Calculated properties

An O atom (bonded to 1 In and 2 Ga; 2.95 Å from the defect) at an O vacancy holding one H (charge -1; as H on metal; the missing O was bonded to 1 In and 2 Ga; nearest metals Ga at 1.5 Å, In at 1.6 Å, Ga at 2.3 Å, Ga at 3.3 Å and Zn at 3.6 Å) in In-Ga-Zn oxide (amorphous, 1:4:1 metal atomic ratio) was studied in LAK on r2SCAN geometries (remark: such values missed their lab check; a learned potential made the glass; metals trap two of the electrons, and in HSE06 such forms are almost never as stable as charge +1), where its nuclear quadrupole coupling constant C_Q of ¹⁷O equals 5.82 MHz.
An O atom (bonded to 1 In and 3 Zn; 2.63 Å from the defect) at an O vacancy (charge +2; the missing O was bonded to 3 In and 1 Zn; nearest metals In at 2.0 Å, In at 2.2 Å, In at 2.6 Å, Zn at 2.8 Å and Zn at 2.9 Å) in amorphous oxide of In and Zn in the atomic ratio 1:3 was studied in LAK on r2SCAN geometries (remark: such values missed their lab check; a learned potential made the glass; includes a lasting rearrangement of the glass), where its nuclear quadrupole coupling constant C_Q of ¹⁷O equals 2.48 MHz.
Within LAK on r2SCAN geometries, an O atom (bonded to 4 In at 2.09 to 2.21 Å) in amorphous InGaZnO4 of low density (5.53 g/cm³) (defect-free, quenched sample 7) (remark: such values missed their lab check; a learned potential made the glass) is found to have a nuclear quadrupole coupling constant C_Q of ¹⁷O of -1.54 MHz.
An O atom (bonded to 2 Ga and 1 Zn; 2.28 Å from the defect) at interstitial H (charge -1; as a hydroxyl; nearest metals Zn at 2.5 Å, In at 2.6 Å, Zn at 2.6 Å, Zn at 2.9 Å and Zn at 3.0 Å) in In-Ga-Zn oxide (amorphous, 1:1:2 metal atomic ratio) was studied in HSE06 on r2SCAN geometries (remark: such values missed their lab check; a learned potential made the glass; it may ionize in a larger cell; metals trap two of the electrons, and in HSE06 such forms are almost never as stable as charge +1; includes a lasting rearrangement of the glass), where its nuclear quadrupole coupling constant C_Q of ¹⁷O equals 4.95 MHz.